DFT results

Within r²SCAN+D3(BJ), monoclinic Ba2BiO2SbTe3 in Cm is found to have a mean electron effective mass of 0.28 m_e.

Within HSE, rhombohedral Al4NP3 in R3m is found to have a mean electron effective mass of 0.23 m_e.

rhombohedral ordered Ga0.2Al0.8N in R3m was studied in mTASK, where its mean electron effective mass equals 0.36 m_e.

triclinic GaPS2Se2 in P1 was studied in GGA-PBEsol, where its mean electron effective mass equals 0.75 m_e.

tetragonal Al2SSe2 in I41md was studied in rev-vdW-DF2 (remark: doubtful: two programs disagree under rev-vdW-DF2), where its mean electron effective mass equals 0.33 m_e.

tetragonal AgAsGa2Se2 in I-4m2 was studied in HSE, where its mean electron effective mass equals 0.09 m_e.

Within r²SCAN, half-Heusler GePdZr in F-43m is found to have a mean electron effective mass of 0.71 m_e.

Within GGA-PBEsol, monoclinic LaO5Pd2Y in Pm is found to have a mean electron effective mass of 1.31 m_e.

Within GGA-PBEsol, tetragonal AlGaSe4Sr in P4/nbm is found to have a mean electron effective mass of 0.30 m_e.

rhombohedral P2Ru3Ti2 in R3m was studied in optB88-vdW, where its mean electron effective mass equals 0.73 m_e.

YSc2InN4 in Pmmm was studied in GGA-PBEsol, where its mean electron effective mass equals 0.27 m_e.

Within BEEF-vdW, CaAl2Te4 in I422 is found to have a mean electron effective mass of 0.30 m_e.

Within MGGAC, orthorhombic Al2BiO8Sb in Cmmm is found to have a mean electron effective mass of 0.28 m_e.

trigonal ordered Mg0.25Cd0.75Se0.75Te0.25 in P3m1 was studied in r²SCAN, where its mean electron effective mass equals 0.12 m_e.

tetragonal Ag2BGaS4 in I-4 was studied in vdW-DF-cx, where its mean electron effective mass equals 0.20 m_e.

Within DFT-LDA, triclinic CuInSeSiTe3 in P1 (remark: doubtful) is found to have a mean electron effective mass of 0.40 m_e.

monoclinic Cu2HfS3 in P21/m was studied in r²SCAN (remark: doubtful), where its mean electron effective mass equals 0.99 m_e.

Within r²SCAN, triclinic BiBr2I4Na2Tl in P1 (remark: doubtful) is found to have a mean electron effective mass of 0.87 m_e.

AlGaSe3 in Cc was studied in r²SCAN (remark: doubtful), where its mean electron effective mass equals 0.28 m_e.

Within DFT-LDA, Y2SH4 in R-3m is found to have a mean electron effective mass of 0.46 m_e.

Within MS-B86bl, trigonal HgMg2SSe2 in P3m1 is found to have a mean electron effective mass of 0.12 m_e.

Within HLE16, orthorhombic BaCa2S3 in Immm is found to have a mean electron effective mass of 0.71 m_e.

Within TASK, cubic CaH6Zr in Fm-3m is found to have a mean electron effective mass of 1.67 m_e.

Within r²SCAN, orthorhombic indium orthoarsenate in Cmcm is found to have a mean electron effective mass of 0.30 m_e.